At the HSE06 level, monoclinic BaZrAsPO8 (Cm) (remark: doubtful: the cell and its end members may not have kept one structure) shows a ΔH_mix relative to BaZrAs2O8 (C2/m) and BaZrP2O8 (C2/m) of 3.787 meV per atom.